First-principles data

1. trigonal Hf₄Se₆Te₄Zr (#156): DFT-LDA DOS near E_F (about ±0.4 eV) 0.251 states/eV per atom
2. tetragonal Sc₂YZn (#99): vdW-DF2 DOS near E_F (about ±0.4 eV) 1.429 states/eV per atom
3. Co4Si5 (P21/m), Fe substituting for Co (site 1 of 4), 1 in 16: r2SCAN meta-GGA DOS near E_F (about ±0.4 eV) 0.373 states/eV per atom
4. tetragonal Al₅RhZr (#123): HSE06 hybrid DFT DOS near E_F (about ±0.4 eV) 0.245 states/eV per atom